First-principles data

wurtzite AlN (space group P63mc), N on Al's site, net spin 1 μB at charge +1 and 0 μB at charge 0 by HSE06 -> (+/0) donor level above the valence band 2.24 eV, donor ionization energy (+/0) 3.36 eV
RhSi (space group P2$_1$3), free-standing 1.08 nm thick (111) film, asymmetric slab of 16 atomic layers, Rh-terminated top surface cut 0.81 Å above the next Si layer, T = 300 K, transport along [1-21] by PBEsol on rescaled r²SCAN geometries (remark: not checked against measurements) -> ballistic conductance per unit width 2.88 G₀/nm, Sharvin conductance per unit cross section G$_{Sh}$/A 0.207 ×10¹⁵ S/m², ballistic conductance per unit area relative to bulk 2.04, conductivity relative to bulk at the same constant relaxation time 0.966
Ru$_2$Al$_3$ (space group I4/mmm), interstitial oxygen (O$_\text{i}$) diffusion, along the fastest axis, parallel to the (001) plane, H$_2$O and H$_2$ partial pressures of 1 bar each, dilute-solution approximation, compound formation neglected by r²SCAN + harmonic transition-state theory (remark: not checked against measurements) -> log₁₀[Φ/(atoms m⁻¹ s⁻¹)] at 100 °C 0.5, log₁₀[Φ/(atoms m⁻¹ s⁻¹)] at 400 °C 9.4, log₁₀[Φ/(atoms m⁻¹ s⁻¹)] at 800 °C 13.6
Cu(110) + 2.8 Cl/nm² (adsorbed on the bare surface), reaction HCl(g) → Cl(surface) + 1/2 H2(g), cell area 0.72 nm² by rev-vdW-DF2//r²SCAN+rVV10 (remark: r2SCAN+rVV10 missed its lab check) -> mean energy of reaction for building up this coverage from zero -1.34 eV
bcc-Mo(110)/O/bcc-Mo(110) with an interfacial O areal density of 14.2 nm⁻², from bottom to top, no twist between close-packed directions by PBEsol (remark: the same calculation in r2SCAN missed its lab check; an idealized interface) -> separation energy per unit area at the weakest plane 1.75 J/m^2
the gas-phase dissociative ionization e⁻ + AsMe3 → AsMe2 + CH3⁺ + 2 e⁻ by PBE0-D3(BJ)//ωB97X-D3(BJ) (remark: not checked against measurements) -> 0 K thermochemical limit for the reaction 12.68 eV
CHC* dissociation to C2* + H* at the (111) surface of nickel by r²SCAN+rVV10//rev-vdW-DF2 (remark: the same calculation in rev-vdW-DF2 missed its lab check) -> forward activation barrier from the adsorbed reactant 1.28 eV
tungsten atom replacing tellurium in a free-standing 2H-WTe$_2$ monolayer by rev-vdW-DF2 (remark: such values missed their lab check) -> (+/0) donor level above the valence band 0.25 eV, donor ionization energy (+/0) 0.84 eV, CTL (+1/0) w.r.t. vacuum -4.64 eV, acceptor ionization energy (0/-) 0.84 eV, (0/-) acceptor level below the conduction band 0.25 eV, CTL (0/-1) w.r.t. vacuum -4.05 eV